## a-InGaZnO4 cooled at a rate of 270 × 10¹² K/s, O atom (bonded to 1 In, 1 Ga and 2 Zn; 3.92 Å from the defect) at an O vacancy holding one H (charge +1; as H on metal; the missing O was bonded to 2 In, 1 Ga and 1 Zn; nearest metals In at 2.0 Å, Zn at 2.2 Å, In at 2.8 Å, Ga at 3.3 Å and Ga at 3.5 Å)
r2SCAN meta-GGA results
remark: not checked against measurements; a learned potential made the glass; includes a lasting rearrangement of the glass; without the cell's charged background, about 0.2 eV higher per unit of positive charge; with the core hole its sign may differ
O 1s binding energy shift without final-state effects, relative to the O average in the defect-free film: -0.26 eV
change in the atom's initial-state O 1s binding energy on introducing the defect: 0.01 eV